Calculations on Na3Cr3VO8 [C2] with r2SCAN+U yield a calculated minimum direct band gap of 1.42 eV. Calculations on LaCm4N5 [I4] with r2SCAN meta-GGA yield a size of the spin moment μ_S per curium atom with spin-orbit interaction included of 6.21 Bohr magnetons and a total spin moment M_spin with spin–orbit coupling (SOC) of 27.29 μB per formula unit.